Calculated properties

Within DFT (PBEsol), Cs2PdH6 (Fm-3m) is found to have a static dielectric constant of 6.0.

Mo2 Ni1 (I4/mcm) was studied in DFT (PBEsol), where its C33 equals 404.6 GPa, its C44 equals 118.0 GPa, its isotropic Poisson ratio (VRH) equals 0.335, its v$_L$ (polycrystal) equals 6.335 km/s, its polycrystalline transverse sound velocity equals 3.156 km/s and its θ$_D$ from the mean sound velocity equals 440.3 K.

Within SOGGA11, karelianite (V$_2$O$_3$) is found to have a net magnetization of 0.46 Bohr magnetons per atom.

Al1 Ba2 Ca1 (P4mm) was studied in HSE06 hybrid DFT, where its calculated bandgap energy equals 0.00 eV.

ordered MgTe$_{0.25}$Se$_{0.75}$ (Pm$\bar{3}$m) was studied in DFT (PBEsol), where its calculated bandgap energy equals 1.22 eV.

Within DFT (PBEsol), Ge1 Pb1 Se1 Te1 (R3m) is found to have a density ρ of 7.391 g cm⁻³, a mean nearest-neighbour distance of 2.910 Å, a lattice parameter along the a axis of 4.225 Å, a unit-cell edge length c of 21.20 Å and an average Ge-site bond length (6 nearest neighbors) of 2.910 Å.

Within rVV10, Br1 I1 La2 S2 (Pmm2) (remark: doubtful: it relaxed to a cell whose proportions differ from the given one's by over 8%) is found to have a heat of formation of -2.23 eV per atom.

Within r2SCAN meta-GGA, Co3RhFe2Ga2 (Fmmm) is found to have an average DOS within approximately ±0.4 eV of the Fermi level of 0.434 states/eV per atom, a spin polarization ratio near the Fermi energy of -6.08 %, a Γ-point frequency of the computational cell's topmost phonon branch of 306.9 cm^-1, a maximum atom-resolved spin moment of 3.124 μ_B and a Co$_2$FeGa–Rh$_2$FeGa mixing energy (P4/mmm endmembers as reference) of 16.25 meV per atom.

When unstrained GaN (2H, P63mc) is measured, the band gap is 3.4 eV. Within DD-r2SCANH, wurtzite GaN (P63mc) (+2.4% uniaxial strain along [11-20], other dimensions held) is found to have a calculated bandgap energy of 3.29 eV.

Within r2SCAN meta-GGA, Al2 Co3 Cu1 (P4mm) ((001) in-plane biaxial strain of +1.5%) is found to have an average DOS within approximately ±0.2 eV of the Fermi level of 0.684 states/eV per atom, a spin polarization ratio near the Fermi energy of -49.33 %, a maximum atom-resolved spin moment of 1.748 μ_B, an elastic strain energy of 0.905 meV per atom and an avg. in-plane stress (+ = tension) of 1.226 GPa.

Ge1 La3 Zn2 (Cmmm) was studied in HSE06 hybrid DFT, where its lowest zone-centre optic mode frequency (negative when imaginary) equals 19.80 cm^-1.

Within DFT-LDA, BaMnRhP2 (I-4m2) is found to have an average DOS within approximately ±0.2 eV of the Fermi level of 0.495 states/eV per atom.

Within DFT (PBEsol), Bi4 Rh4 S1 Se3 (R3) (+0.8% [11$\bar{2}$0] uniaxial strain) (remark: without LO-TO splitting) is found to have a top zone-centre optical mode of 287 cm^-1.

Within HSE06 hybrid DFT, Pt2AuZn3 (P4/mmm) (at 4.5 GPa) is found to have an average DOS within approximately ±0.2 eV of the Fermi level of 0.196 states/eV per atom.

O2 S1 (Aea2) (at a pressure of 1 GPa) was studied in DFT-LDA, where its lowest zone-centre optic mode frequency (negative when imaginary) equals 79.34 cm^-1.

Within DFT (PBEsol), MgAg2SiS4 (I-42m) is found to have a heat of formation of -0.65 eV per atom.